First-principles data

## PdNb2SeS5, sheet
PET-OMat-S (machine-learned potential) results
mixing enthalpy ΔH_mix with respect to PdNb2S6 and PdNb2Se6 in the same 2D structure: 0.983 meV/atom